DFT results

r²SCAN+rVV10 run on amorphous SiO2 with 4.1 OH per nm², band of the scissor of CH2 bonded to two C (mixed with the antisymmetric deformation of CH3 bonded to C; one mode per cell) at the reacting site before the step O-H* + O-Si(nPr)Cl2* → (O)2Si(nPr)Cl* + HCl (earlier: Si(nPr)Cl3 binds at O-H and loses Cl as HCl), 1.5 nm² cell (remark: one small patch, and a learned potential made the glass) finished: band composition (share of the assigned motion) = 55 %
r²SCAN+rVV10 run on clean Si(001)-2×1, band of the symmetric Si-Cl stretch of Cl bonded to Si (mixed with the Si-Si stretch of SiH bonded to two Cl and Si; one mode per cell) at the reacting site after the step SiH2Cl2(g) → SiHCl2* + H* (at the two atoms of one dimer (bare Si and bare Si)), 2.4 nm² cell (remark: the product may have lower forms) finished: band composition (share of the assigned motion) = 59 %